1. gaseous IrCp: r²SCAN-D4//ωB97X-D3(BJ) (remark: the singlet is spin-contaminated, so the true gap may be twice this; strong spin-orbit coupling is left out) energy of the singlet relative to the triplet 35.9 kJ/mol
2. gaseous Mo(SiH3O)(OH)I2: r²SCAN-D4//ωB97X-D3(BJ) (remark: the singlet is spin-contaminated, so the true gap may be twice this) energy of the singlet relative to the triplet 39.0 kJ/mol
3. gaseous Mo(SiH3)Cl3: r²SCAN-D4//ωB97X-D3(BJ) (remark: the singlet is spin-contaminated, so the true gap may be twice this) energy of the singlet relative to the triplet 38.7 kJ/mol
4. gaseous Mo(CH3)I3: PBE0-D3(BJ)//ωB97X-D3(BJ) (remark: the singlet is spin-contaminated, so the true gap may be twice this) energy of the singlet relative to the triplet 36.7 kJ/mol
5. gaseous Co(NH2)(CO)2: PBE0-D3(BJ)//ωB97X-D3(BJ) (remark: the singlet is spin-contaminated, so the true gap may be twice this; a ground state's spin is unsure) energy of the singlet relative to the triplet 19.1 kJ/mol
6. gaseous MoHCl3: r²SCAN-D4//ωB97X-D3(BJ) (remark: the singlet is spin-contaminated, so the true gap may be twice this) energy of the singlet relative to the triplet 42.8 kJ/mol